Simulation summary

[GGA-PBE] CsCl-type CdAg: mean density of states in a window of roughly ±0.2 eV centred on EF = 0.267 states/eV per atom, average electron speed at the Fermi level = 14.91 10⁵ m/s, intraband plasma frequency ωp (isotropic average) = 8.969 eV, direction-averaged resistivity scaling figure of merit (ρ0λ) = 9.284 10⁻¹⁶ Ω m²
[SCAN] Fe2BiTiO6 in R3, no. 146: mean density of states in a window of roughly ±0.2 eV centred on EF = 0.704 states/eV per atom, maximum atom-resolved spin moment = 3.838 Bohr magnetons
[GGA-PBEsol] CuAsTe2 in P-4m2, no. 115: mean density of states in a window of roughly ±0.2 eV centred on EF = 0.268 states/eV per atom, average electron speed at the Fermi level = 4.077 10⁵ m/s
[GGA-PBEsol] ordered Ta0.5Nb0.5N in Pmm2, no. 25: mean density of states in a window of roughly ±0.2 eV centred on EF = 0.084 states/eV per atom
[GGA-PBE] RhPbAs2 in R3m, no. 160, at 4 GPa (remark: doubtful: it relaxed to a cell whose proportions differ from the given one's by over 8%): mean density of states in a window of roughly ±0.2 eV centred on EF = 0.591 states/eV per atom, average electron speed at the Fermi level = 5.272 10⁵ m/s
[rSCAN] WTaSb2 in P-6m2: mean density of states in a window of roughly ±0.2 eV centred on EF = 0.652 states/eV per atom, average electron speed at the Fermi level = 3.676 10⁵ m/s
[r²SCAN] W3Nb2 in Fmmm, no. 69: mean density of states in a window of roughly ±0.2 eV centred on EF = 0.503 states/eV per atom
[GGA-PBE] W2GeSi3 in Cm, -2.4% biaxial strain in the (001) plane: mean density of states in a window of roughly ±0.2 eV centred on EF = 0.126 states/eV per atom, strain energy per atom = 26.25 meV atom⁻¹, mean biaxial stress (tension positive) = -12.80 GPa
[MS2] Fe6PtCo in P4/mmm, +3% biaxial strain in the (110) plane: mean density of states in a window of roughly ±0.2 eV centred on EF = 0.491 states/eV per atom, spin polarisation near the Fermi level = -38.77 %, maximum atom-resolved spin moment = 2.861 Bohr magnetons
[GGA-PBE] Nb2TaZrN4 in P3m1, no. 156, -1.2% biaxial strain in the (0001) plane: mean density of states in a window of roughly ±0.2 eV centred on EF = 0.198 states/eV per atom
[r²SCAN] GaVS4 in Cmmm (remark: doubtful): mean density of states in a window of roughly ±0.2 eV centred on EF = 0.332 states/eV per atom
[GGA-PBEsol] La2FeAlO6 in P4/mmm, at 3 GPa: mean density of states in a window of roughly ±0.2 eV centred on EF = 0.251 states/eV per atom, spin polarisation near the Fermi level = -57.37 %, maximum atom-resolved spin moment = 2.047 Bohr magnetons
[r²SCAN] ordered W0.5Mo0.5N in P63/mmc, no. 194, +1.5% uniaxial strain along [0001], other dimensions held: mean density of states in a window of roughly ±0.2 eV centred on EF = 0.350 states/eV per atom
[PW91] Nb4C2PS in P-6m2, -2.4% biaxial strain in the (0001) plane: mean density of states in a window of roughly ±0.2 eV centred on EF = 0.418 states/eV per atom
[MS2] LuAu2In in Fm-3m: mean density of states in a window of roughly ±0.2 eV centred on EF = 0.402 states/eV per atom, average electron speed at the Fermi level = 8.984 10⁵ m/s
[revPBE] AlRhFe2 in P4/mmm, no. 123: mean density of states in a window of roughly ±0.2 eV centred on EF = 0.719 states/eV per atom, average electron speed at the Fermi level = 2.954 10⁵ m/s, spin polarisation near the Fermi level = 42.94 %, maximum atom-resolved spin moment = 2.123 Bohr magnetons
[GGA-PBEsol] Ga2Zn2K in P4/nmm, no. 129: mean density of states in a window of roughly ±0.2 eV centred on EF = 0.453 states/eV per atom
[GGA-PBEsol] Heusler SnMnNi2, +1.6% biaxial strain in the (111) plane: mean density of states in a window of roughly ±0.2 eV centred on EF = 0.654 states/eV per atom, average electron speed at the Fermi level = 4.384 10⁵ m/s, spin polarisation near the Fermi level = -27.44 %, maximum atom-resolved spin moment = 3.404 Bohr magnetons, strain energy per atom = 6.203 meV atom⁻¹, mean biaxial stress (tension positive) = 4.855 GPa
[r²SCAN] AlCu6Ge in Pmm2, no. 25, -2% biaxial strain in the (100) plane: mean density of states in a window of roughly ±0.2 eV centred on EF = 0.263 states/eV per atom, strain energy per atom = 9.054 meV atom⁻¹, mean biaxial stress (tension positive) = -6.304 GPa
[AM05] NiRuHf2 in P4/mmm, no. 123: mean density of states in a window of roughly ±0.2 eV centred on EF = 0.694 states/eV per atom, average electron speed at the Fermi level = 4.111 10⁵ m/s
[LDA] ZrHf3CN3 in R3m, no. 160, -0.5% uniaxial strain along [0001]: mean density of states in a window of roughly ±0.2 eV centred on EF = 0.274 states/eV per atom, strain energy per atom = 0.324 meV atom⁻¹, applied uniaxial stress (σ > 0 for tension) = -1.889 GPa
[GGA-PBEsol] ZnTiPt2 in Fm-3m: mean density of states in a window of roughly ±0.2 eV centred on EF = 0.680 states/eV per atom, average electron speed at the Fermi level = 4.538 10⁵ m/s
[r²SCAN] FeNi2 in I4/mmm: mean density of states in a window of roughly ±0.2 eV centred on EF = 0.630 states/eV per atom, average electron speed at the Fermi level = 4.712 10⁵ m/s, spin polarisation near the Fermi level = -57.69 %, maximum atom-resolved spin moment = 2.969 Bohr magnetons
[GGA-PBEsol] ZnAgScPr in P4mm, no. 99: mean density of states in a window of roughly ±0.2 eV centred on EF = 2.628 states/eV per atom, spin polarisation near the Fermi level = 70.73 %, maximum atom-resolved spin moment = 2.119 Bohr magnetons